Simulation summary

F4O2Rb2W [Cm, no. 8] by r²SCAN → density 5.11 g/cm³, energy above competing phases -69 meV/atom, cohesive energy 4.97 eV/atom
B4Ir5Tm2 [Fmmm, no. 69] by r²SCAN → density 14.98 g/cm³, energy above competing phases -31 meV/atom, states at Fermi level 0.28 per eV per atom
PdH (palladium hydride) [R3m, no. 160] by r²SCAN → density 10.22 g/cm³, energy above competing phases 49 meV/atom, cohesive energy 3.28 eV/atom, states at Fermi level 0.22 per eV per atom [experiment: PdH (Fm-3m): cohesive energy 3.29 eV per atom]
Li3AuTe2 [R-3c] by r²SCAN+rVV10 → density 5.53 g/cm³, energy above competing phases 58 meV/atom, cohesive energy 3.12 eV/atom
rock-salt bismuth monoselenide by r²SCAN+rVV10 → density 8.45 g/cm³, energy above competing phases 215 meV/atom, cohesive energy 2.77 eV/atom, states at Fermi level 0.74 per eV per atom [experiment: BiSe (hexagonal, P-3m1): density 8.4 g/cm³]
GaP2Sc [R3m, no. 160] by r²SCAN → density 3.58 g/cm³, energy above competing phases 278 meV/atom, cohesive energy 4.24 eV/atom
Cd2InY [Fm-3m, no. 225] by r²SCAN → density 7.55 g/cm³, energy above competing phases 158 meV/atom, cohesive energy 2.43 eV/atom, states at Fermi level 0.25 per eV per atom
BaIn3Zn [I4mm, no. 107] by r²SCAN → density 6.63 g/cm³, energy above competing phases -3 meV/atom, cohesive energy 2.62 eV/atom, states at Fermi level 0.37 per eV per atom
LiO2RbSn [C2/m, no. 12] by rev-vdW-DF2 → density 4.27 g/cm³, energy above competing phases 33 meV/atom
AuH2P [I-42d, no. 122] by r²SCAN+rVV10 → density 4.92 g/cm³, energy above competing phases 50 meV/atom, cohesive energy 3.02 eV/atom
RhP3 [R-3c] by r²SCAN → density 5.47 g/cm³, states at Fermi level 0.34 per eV per atom [experiment: RhP3 (CoAs3 type, Im-3): density 5.16 g/cm³]
AcNaO [P4/nmm, no. 129] by r²SCAN → density 4.69 g/cm³, cohesive energy 4.49 eV/atom, states at Fermi level 0.387 per eV per atom
tetragonal tungsten bronze K2LaNb5O15 [P4/mbm, no. 127] by r²SCAN → density 4.90 g/cm³, energy above competing phases -13 meV/atom, cohesive energy 6.50 eV/atom
NaCaTa2O6 [Amm2] by r²SCAN+rVV10 → density 7.51 g/cm³, energy above competing phases 100 meV/atom, cohesive energy 6.71 eV/atom, states at Fermi level 0.18 per eV per atom
TlBa2TaO6 [R-3] by r²SCAN → density 8.40 g/cm³, energy above competing phases -38 meV/atom, cohesive energy 5.79 eV/atom
hexagonal rubidium hexafluorogermanate [P6_3mc, no. 186] by r²SCAN → density 4.05 g/cm³, energy above competing phases -63 meV/atom, cohesive energy 4.19 eV/atom
AsPd2 [C2/c, no. 15] by GGA-PBEsol → density 10.20 g/cm³, states at Fermi level 0.40 per eV per atom [experiment: AsPd2 (palladoarsenide, P2/m): density 10.4 g/cm³]
YRhSi2 [Immm] by r²SCAN → density 5.87 g/cm³, energy above competing phases 46 meV/atom, cohesive energy 5.70 eV/atom, states at Fermi level 0.28 per eV per atom
GeLaLiSe4 [P2_1, no. 4] by GGA-PBEsol → density 4.65 g/cm³
SrSnP2S6 [P21] by r²SCAN+rVV10 → density 3.29 g/cm³, energy above competing phases 6 meV/atom, cohesive energy 3.98 eV/atom
hurlbutite (Be2CaO8P2) by r²SCAN → density 2.90 g/cm³, energy above competing phases -57 meV/atom, cohesive energy 5.92 eV/atom [experiment: density 2.9 g/cm³ (hurlbutite, single crystal)]
Cl6Cs2CuH [I4/mmm, no. 139] by r²SCAN+rVV10 → density 3.45 g/cm³, energy above competing phases -8 meV/atom, cohesive energy 2.98 eV/atom
In3PO4 [P63] by r²SCAN+rVV10 → density 5.29 g/cm³, energy above competing phases 66 meV/atom, cohesive energy 4.53 eV/atom
CuAu-I AlAs2Ga by optB86b-vdW → density 4.43 g/cm³, energy above competing phases 4 meV/atom
HgSe4Sn4 [I-42m, no. 121] by r²SCAN → density 5.26 g/cm³, energy above competing phases 73 meV/atom, cohesive energy 2.96 eV/atom
Mg3Pt2 [P6/mmm] by r²SCAN+rVV10 → density 5.46 g/cm³, cohesive energy 3.92 eV/atom, states at Fermi level 0.236 per eV per atom
Cs2S2O3·H2O [C2/m, no. 12] by r²SCAN+rVV10 → density 3.72 g/cm³, energy above competing phases 25 meV/atom, cohesive energy 3.92 eV/atom
AsBrS [Ama2, no. 40] by r²SCAN+D4 → density 3.37 g/cm³
CdISbSe2 [C2/m, no. 12] by r²SCAN+rVV10 → density 6.00 g/cm³, energy above competing phases 1 meV/atom, cohesive energy 2.71 eV/atom
Na3TaO4 (sodium orthotantalate) [P2/c, no. 13] by r²SCAN+rVV10 → density 5.49 g/cm³, energy above competing phases -102 meV/atom, cohesive energy 5.44 eV/atom
MgPtSe [F-43m, no. 216] by r²SCAN → density 8.59 g/cm³, energy above competing phases 388 meV/atom, cohesive energy 3.93 eV/atom, states at Fermi level 0.21 per eV per atom
C4CuN3 [P2_1, no. 4] by r²SCAN+D4 → density 2.26 g/cm³, energy above competing phases 474 meV/atom